Computed values

ωB97M-V//r²SCAN+rVV10 gives the reaction Si-H* + Ru(PhEt)(Et-chd) → Si-Ru(PhEt)(Et-chd·H)* (Ru(PhEt)(Et-chd) = (1-ethyl-1,4-cyclohexadiene)(ethylbenzene)ruthenium) on α-cristobalite SiO2(101) with 4.9 Si-H per nm² (1.63 nm² cell) (remark: not checked against measurements) an energy change from isolated reactants to adsorbed products, surface annealed of -0.64 eV.
rev-vdW-DF2//r²SCAN+rVV10 predicts that the reaction RuO4 → RuO3* + O* at a full inhibitor layer of hexanethiol (bound by HexSH → C6H13S* + ½ H2; 5.6 per nm²) on bare TiN(100) surface (1.78 nm² cell) (remark: not checked against measurements; other bonds change too; the inhibitors move aside, over an unknown barrier) has an adsorbed-product state energy with respect to the isolated reactants of -2.76 eV.
r²SCAN+rVV10 predicts that the reaction O-[C3H9Si]* + Hf(OiPr)4 → O-Hf(OiPr)3* + [C3H9Si]OiPr (Hf(OiPr)4 = tetraisopropoxohafnium) at a full inhibitor layer of (dimethylamino)trimethylsilane (bound by SiMe3(NMe2) + H* → SiC3H9* + C2H7N; 2.5 per nm²), less one molecule per cell, on a-HfO2 slab with 6.7 surface OH per nm² (1.19 nm² cell) (remark: not checked against measurements; one patch of a glass that a learned potential made) has an adsorbed-product state energy with respect to the isolated reactants of -1.96 eV and an energy of the separated products relative to the separated reactants of -1.20 eV.
r²SCAN+rVV10 predicts that the reaction MoO2Cl2 → MoO2Cl* + Cl* at a full inhibitor layer of (dimethylamino)trimethylsilane (bound by SiMe3(NMe2) → SiC5H14N* + ½ H2; 2.2 per nm²), less one molecule per cell, on clean ruthenium (10-10) surface (0.92 nm² cell) (remark: not checked against measurements; its electronic state is in doubt; r2SCAN+rVV10's magnetism here may be an artefact) has an adsorbed-product state energy with respect to the isolated reactants of -4.57 eV.